As_Si in the vicinity of the Si4O5N2/Si(001) interface, mixed N/O coordination (1 N, 3 O), 1.6 Å inside a-Si4O5N2 from interface 2 / r2SCAN (remark: one site in one model; includes a wider rearrangement of the stack; not converged with the cell's size; the same calculation in HSE06 missed its lab check) / ε(+1/0) − E_VBM, Si: 0.35 eV